Calculated properties

* Al2B4N5P [No. 146]: LDA average electron effective mass 0.78 m0
* Cs2Au4AsP [Amm2]: r²SCAN average electron effective mass 0.21 m0
* GaCuZnBeS4 [No. 82]: TASK (remark: doubtful) average electron effective mass 0.96 m0
* Ag2SiTe3 [No. 36]: HSE06 average electron effective mass 0.15 m0